First-principles data

Crystal; Space group; Case; Theory; Remark; Result; measured
trigonal FrK₂F₃; P3̄m1; Cl_F center (next to 6 K), 16.7% Cl; DFT-HSE06; -; "lattice constant a 4.098 Å; lattice constant c 10.16 Å; mean distance from the doped site to its 6 nearest neighbours 3.082 Å; change in volume per atom 8.684 %"; -
orthorhombic Fr₉Bi₂Sb; Immm; -; DFT-PBEsol; -; volume 50.8 Å³ per atom; -
orthorhombic Pd₈AuIn₂ (010); Immm; 10.6 Å film; DFT-r2SCAN; -; surface energy 1.45 J/m²; -
Co2Al5; P63/mmc; -; r²SCAN+rVV10; -; formation energy -0.41 eV per atom; formation enthalpy = -70 kcal/mol (hexagonal)
tetragonal TiWCu (100); P4/nmm; 4.7 Å film; r²SCAN+D3(BJ); -; surface energy 3.36 J/m²; -
tetragonal Sr₂Au₃Al₄Sb; P4̄m2; neutral V_Sr center, 30-atom cell; DFT-PBEsol; -; density of states within about 0.4 eV of the Fermi level 0.431 states/eV per atom; -
mu-phase Ta₇Ni₆ (101̄1); -; 8.3 Å film; DFT-HSE06; -; calculated band gap 0.00 eV; -
tetragonal Rh₄Co (110); I4/m; 4.2 Å film; vdW-DF-C09; -; "density of states within about 0.2 eV of the Fermi level 2.246 states/eV per atom; spin polarisation near the Fermi level -10.07 %; largest spin moment on one atom 1.869 μB"; -
hexagonal Pd₃Au₃Ag; P6₃/m; neutral Au_Pd center, 28-atom cell; TASK; doubtful: the average over energy may be far from the value at the Fermi level itself, and can even change the other way; density of states within about 0.4 eV of the Fermi level 0.463 states/eV per atom; -
Mn3Co4Ni5; Amm2; neutral Mn vacancy (next to 6 Co and 6 Ni), 24-atom cell, from the pure elements; DFT-PBEsol; -; formation energy 2.34 eV; -
orthorhombic Nb₃AsP₂ (100); Fdd2; 3.6 Å film; DFT-PBEsol; -; ionization potential 4.51 eV; -
hexagonal YScPt (101̄0); P6̄2m; 18.3 Å film; DFT-HSE06; -; work function 2.79 eV; -